Mobile holes (h⁺) in cubic HfOS in P2_13, cubic was studied in r²SCAN with spin–orbit coupling, where its thermopower at 600 K for a doping level of 1e+18 cm⁻³ equals 651 μV/K, its thermopower at 600 K for a doping level of 1e+19 cm⁻³ equals 454 μV/K, its thermopower at 600 K for a doping level of 1e+20 cm⁻³ equals 262 μV/K and its thermopower at 600 K for a doping level of 1e+21 cm⁻³ equals 114 μV/K.
Within HSE06 with spin–orbit coupling, mobile holes (h⁺) in tetragonal In2ZrBr6 in P4/mnc, tetragonal is found to have a thermopower at 600 K for a doping level of 1e+18 cm⁻³ of 670 μV/K, a thermopower at 600 K for a doping level of 1e+19 cm⁻³ of 472 μV/K, a thermopower at 600 K for a doping level of 1e+20 cm⁻³ of 276 μV/K and a thermopower at 600 K for a doping level of 1e+21 cm⁻³ of 97 μV/K.
Within HSE06 with spin–orbit coupling, holes in Li4Sr3Ge2N6 in C2/m is found to have a thermopower at 600 K for a doping level of 1e+18 cm⁻³ of 680 μV/K, a thermopower at 600 K for a doping level of 1e+19 cm⁻³ of 481 μV/K, a thermopower at 600 K for a doping level of 1e+20 cm⁻³ of 285 μV/K and a thermopower at 600 K for a doping level of 1e+21 cm⁻³ of 113 μV/K.
Within r²SCAN with spin–orbit coupling, electron carriers in Dion–Jacobson layered perovskite RbCa2Ta3O10 is found to have a thermopower at 600 K for a doping level of 1e+18 cm⁻³ of -498 μV/K, a thermopower at 600 K for a doping level of 1e+19 cm⁻³ of -300 μV/K and a thermopower at 600 K for a doping level of 1e+20 cm⁻³ of -115 μV/K.
Within r²SCAN with spin–orbit coupling, electron carriers in rhombohedral Cu2MgSn3S8 in R-3m, rhombohedral (remark: The undoped crystal's own electrons and holes change the coefficient by 10 μV/K or more up to 10¹⁹ per cm³ at 900 K, and the second set's often at heavier doping and lower temperature too. Those values hang on the gap, and on giving electrons and holes the same relaxation time. r2SCAN usually makes a gap too narrow. HSE06 gives these bands a gap of 1.40 eV) is found to have a thermopower at 600 K for a doping level of 1e+18 cm⁻³ of -551 μV/K, a thermopower at 600 K for a doping level of 1e+19 cm⁻³ of -373 μV/K, a thermopower at 600 K for a doping level of 1e+20 cm⁻³ of -223 μV/K and a thermopower at 600 K for a doping level of 1e+21 cm⁻³ of -73 μV/K.
Electron carriers in triclinic Ti3O5(SeO3) in P1, triclinic was studied in r²SCAN with spin–orbit coupling, where its thermopower at 600 K for a doping level of 1e+18 cm⁻³ equals -709 μV/K, its thermopower at 600 K for a doping level of 1e+19 cm⁻³ equals -511 μV/K, its thermopower at 600 K for a doping level of 1e+20 cm⁻³ equals -316 μV/K and its thermopower at 600 K for a doping level of 1e+21 cm⁻³ equals -141 μV/K.
Holes in CdBeTe2 in I-42d was studied in HSE06 with spin–orbit coupling, where its thermopower at 600 K for a doping level of 1e+18 cm⁻³ equals 553 μV/K, its thermopower at 600 K for a doping level of 1e+19 cm⁻³ equals 356 μV/K, its thermopower at 600 K for a doping level of 1e+20 cm⁻³ equals 175 μV/K and its thermopower at 600 K for a doping level of 1e+21 cm⁻³ equals 60 μV/K.
Electron carriers in hexagonal Sr6GaN5 in P6_3/mcm, hexagonal was studied in r²SCAN with spin–orbit coupling (remark: The undoped crystal's own electrons and holes change the coefficient by 10 μV/K or more up to 10¹⁸ per cm³ at 600 K and up to 10¹⁹ at 900 K, and the second set's often at heavier doping and lower temperature too. Those values hang on the gap, and on giving electrons and holes the same relaxation time. r2SCAN usually makes a gap too narrow. HSE06 gives these bands a gap of 1.17 eV), where its thermopower at 600 K for a doping level of 1e+18 cm⁻³ equals -416 μV/K, its thermopower at 600 K for a doping level of 1e+19 cm⁻³ equals -254 μV/K and its thermopower at 600 K for a doping level of 1e+20 cm⁻³ equals -100 μV/K.
Within HSE06 with spin–orbit coupling, electron carriers in monoclinic LiGaCl4 in P2_1/c, monoclinic is found to have a thermopower at 600 K for a doping level of 1e+18 cm⁻³ of -525 μV/K, a thermopower at 600 K for a doping level of 1e+19 cm⁻³ of -328 μV/K, a thermopower at 600 K for a doping level of 1e+20 cm⁻³ of -148 μV/K and a thermopower at 600 K for a doping level of 1e+21 cm⁻³ of -41 μV/K.
Holes in Na3RhCl6 in P-31c was studied in HSE06 with spin–orbit coupling (remark: The holes are so heavy that they may hop rather than move in bands, which the calculation assumes), where its thermopower at 600 K for a doping level of 1e+18 cm⁻³ equals 805 μV/K, its thermopower at 600 K for a doping level of 1e+19 cm⁻³ equals 606 μV/K, its thermopower at 600 K for a doping level of 1e+20 cm⁻³ equals 408 μV/K and its thermopower at 600 K for a doping level of 1e+21 cm⁻³ equals 206 μV/K.
Within r²SCAN with spin–orbit coupling, mobile holes (h⁺) in orthorhombic CuInZrSeS2 in Cmcm, orthorhombic (remark: The undoped crystal's own electrons and holes change the coefficient by 10 μV/K or more up to 10¹⁸ per cm³ at 600 K and up to 10¹⁹ at 900 K, and the second set's often at heavier doping and lower temperature too. Those values hang on the gap, and on giving electrons and holes the same relaxation time. r2SCAN usually makes a gap too narrow. HSE06 gives these bands a gap of 1.06 eV) is found to have a thermopower at 600 K for a doping level of 1e+18 cm⁻³ of 491 μV/K, a thermopower at 600 K for a doping level of 1e+19 cm⁻³ of 447 μV/K, a thermopower at 600 K for a doping level of 1e+20 cm⁻³ of 257 μV/K and a thermopower at 600 K for a doping level of 1e+21 cm⁻³ of 88 μV/K.
Within r²SCAN with spin–orbit coupling, holes in Ag2CdO4 in I41/a (remark: The undoped crystal's own electrons and holes change the coefficient by 10 μV/K or more up to 10¹⁹ per cm³ at 900 K, and the second set's often at heavier doping and lower temperature too. Those values, of which some even have their sign reversed, hang on the gap, and on giving electrons and holes the same relaxation time. r2SCAN usually makes a gap too narrow. HSE06 gives these bands a gap of 2.15 eV; The holes are so heavy that they may hop rather than move in bands, which the calculation assumes) is found to have a thermopower at 600 K for a doping level of 1e+18 cm⁻³ of 855 μV/K, a thermopower at 600 K for a doping level of 1e+19 cm⁻³ of 660 μV/K, a thermopower at 600 K for a doping level of 1e+20 cm⁻³ of 462 μV/K and a thermopower at 600 K for a doping level of 1e+21 cm⁻³ of 264 μV/K.
Within HSE06 with spin–orbit coupling, mobile holes (h⁺) in tetragonal Li6WN4 in P4_2/nmc, tetragonal is found to have a thermopower at 600 K for a doping level of 1e+18 cm⁻³ of 710 μV/K, a thermopower at 600 K for a doping level of 1e+19 cm⁻³ of 512 μV/K, a thermopower at 600 K for a doping level of 1e+20 cm⁻³ of 318 μV/K and a thermopower at 600 K for a doping level of 1e+21 cm⁻³ of 153 μV/K.
Electrons in NbBr4 in C2/m was studied in r²SCAN with spin–orbit coupling (remark: The undoped crystal's own electrons and holes change the coefficient by 10 μV/K or more up to 10¹⁸ per cm³ at 900 K, and the second set's often at heavier doping and lower temperature too. Those values hang on the gap, and on giving electrons and holes the same relaxation time. r2SCAN usually makes a gap too narrow. HSE06 gives these bands a gap of 1.75 eV), where its thermopower at 600 K for a doping level of 1e+18 cm⁻³ equals -683 μV/K, its thermopower at 600 K for a doping level of 1e+19 cm⁻³ equals -485 μV/K, its thermopower at 600 K for a doping level of 1e+20 cm⁻³ equals -290 μV/K and its thermopower at 600 K for a doping level of 1e+21 cm⁻³ equals -109 μV/K.
Electrons in Ag3(SO4)F in P-43m was studied in r²SCAN with spin–orbit coupling, where its thermopower at 600 K for a doping level of 1e+18 cm⁻³ equals -476 μV/K, its thermopower at 600 K for a doping level of 1e+19 cm⁻³ equals -281 μV/K and its thermopower at 600 K for a doping level of 1e+20 cm⁻³ equals -111 μV/K.
Within r²SCAN with spin–orbit coupling, mobile holes (h⁺) in tetragonal ordered Mg0.5Zn0.5S in P-4m2, tetragonal is found to have a thermopower at 600 K for a doping level of 1e+18 cm⁻³ of 739 μV/K, a thermopower at 600 K for a doping level of 1e+19 cm⁻³ of 541 μV/K, a thermopower at 600 K for a doping level of 1e+20 cm⁻³ of 344 μV/K and a thermopower at 600 K for a doping level of 1e+21 cm⁻³ of 162 μV/K.